{"compound": "Hf5NbC6", "space_group": "C2/m", "system": "(010) surface, 14.7 Å film", "method": "DFT (r2SCAN)", "remark": "doubtful: it includes the strain energy of another functional's geometry", "surface energy [J/m²]": 3.76}
{"compound": "NbMoSe4", "system": "Ga_Nb in a sheet, with 25% gallium", "method": "DFT (PBE)", "density of states within about 0.4 eV of the Fermi level [states/eV per atom]": 0.471}
{"compound": "Mg2MnSe3", "space_group": "No. 12", "system": "Cl_Se (site 2 of 2), 1-in-18 replacement", "method": "DFT (PBEsol)", "lattice constant a [Å]": 6.622, "lattice constant b [Å]": 11.44, "lattice constant c [Å]": 3.828, "mean distance from the doped site to its 6 nearest neighbours [Å]": 2.810, "change in volume per atom [%]": 0.096}
{"compound": "ScTaO4", "space_group": "No. 119", "system": "F_O (next to 1 Sc and 2 Ta), with 5% fluorine", "method": "DFT (r2SCAN)", "lattice constant a [Å]": 3.961, "lattice constant c [Å]": 10.22, "mean distance from the doped site to its 3 nearest neighbours [Å]": 2.239, "change in volume per atom [%]": 0.828}
{"compound": "Mg5Se2Te3", "space_group": "No. 12", "system": "neutral v_Mg (site 3 of 3), 40 atoms per supercell", "method": "PBE0", "computed gap between filled and empty levels [eV]": 0.947, "largest spin moment on one atom [μB]": 0.166}
{"compound": "InAl3As3P", "space_group": "No. 8", "method": "GFN1-xTB (tight binding)", "volume [Å³ per atom]": 22.5}
{"compound": "HfVS4", "space_group": "No. 10", "system": "isolated sheet, 4-layer slab", "method": "PBE+D3(BJ)", "mean distance to the nearest neighbour [Å]": 2.409, "height between the outermost atoms [Å]": 19.80, "mean spacing of the layers [Å]": 5.606}
{"compound": "TaTe4", "space_group": "No. 15", "method": "DFT (PBE)", "computed gap between filled and empty levels [eV]": 0.000}
{"compound": "BiSb5Te9", "space_group": "No. 8", "system": "isolated sheet, 2-layer slab", "method": "r2SCAN+D3(BJ)", "computed band gap [eV]": 0.65}
{"compound": "(0001)-oriented dhcp Al surface", "system": "film thickness 16.4 Å", "method": "EAM (force field)", "surface energy [J/m²]": 0.85, "measured": "Al (Fm-3m): mean surface energy 0.98 J/m² (crystal-vapor)"}
{"compound": "TaW2MoN4", "space_group": "No. 156", "system": "neutral Mo_W (site 1 of 2), 32 atoms per supercell", "method": "DFT (LDA)", "density of states within about 0.4 eV of the Fermi level [states/eV per atom]": 0.357}
{"compound": "(001)-oriented Au2AgSn surface", "space_group": "No. 63", "system": "film thickness 9.9 Å", "method": "DFT (PBEsol)", "remark": "doubtful", "density of states within about 0.2 eV of the Fermi level [states/eV per atom]": 0.348}
{"compound": "cubic CdSe", "space_group": "No. 216", "system": "neutral O_i, 32 atoms per supercell", "method": "r2SCAN0", "computed widest gap near the Fermi level [eV]": 2.419, "computed gap between filled and empty levels [eV]": 2.419, "measured": "undoped CdSe (zincblende, F-43m): band gap 1.7 eV (300 K)"}
{"compound": "(001)-oriented rock-salt ZrN surface", "space_group": "No. 225", "system": "film thickness 9.2 Å", "method": "PET-OMat-S (machine-learned potential)", "surface energy [J/m²]": 1.16}
{"compound": "MgZnSe2", "space_group": "No. 160", "method": "PET-OMAD-S+D3(BJ) (machine-learned potential)", "bulk modulus [GPa]": 57}
{"compound": "(10-10)-oriented alpha-Li3N surface", "system": "film thickness 18.8 Å", "method": "DFT (PBE)", "remark": "doubtful: the cell may not be fully relaxed", "ionization potential [eV]": 2.70}
{"compound": "Cu2Au7Zn3", "space_group": "No. 189", "method": "DFT (PBE)", "density [g/cm³]": 14.47, "mean distance to the nearest neighbour [Å]": 2.757, "lattice constant a [Å]": 5.047, "lattice constant c [Å]": 8.857, "mean distance from Cu to its 12 nearest neighbours [Å]": 2.861, "mean distance from Au to its 12 nearest neighbours [Å]": 2.852}
{"compound": "(110)-oriented MnNiAl2 surface", "space_group": "No. 123", "system": "film thickness 5.9 Å", "method": "DFT (r2SCAN)", "remark": "doubtful", "surface energy [J/m²]": 1.73}
{"compound": "HfNBr", "space_group": "Pmmn", "system": "sheet, 1 layer", "method": "r2SCAN+rVV10", "ionization potential [eV]": 6.39}
{"compound": "Zn2SnGeO6", "space_group": "No. 146", "system": "neutral v_Sn, supercell size: 40 atoms, reference: pure elements", "method": "PBE+rVV10L", "remark": "doubtful: it includes the strain energy of another functional's geometry", "formation energy [eV]": 9.34}
{"compound": "NbWS4", "space_group": "No. 59", "method": "DFT (PBE)", "density of states within about 0.4 eV of the Fermi level [states/eV per atom]": 0.427}
{"compound": "HfTiN2", "space_group": "No. 156", "system": "Mo_Hf (site 2 of 3), 1-in-12 replacement", "method": "rSCAN", "density of states within about 0.4 eV of the Fermi level [states/eV per atom]": 0.354}
{"compound": "(110)-oriented half-Heusler HfNiSi surface", "system": "film thickness 6.1 Å", "method": "DFT (PBEsol)", "mean distance to the nearest neighbour [Å]": 2.385, "distance between the film's outermost nuclei [Å]": 4.118, "shortest distance between two atoms [Å]": 2.350}
{"compound": "Sc2InN3", "space_group": "No. 71", "method": "DFT (r2SCAN)", "formation energy [eV per atom]": -1.40}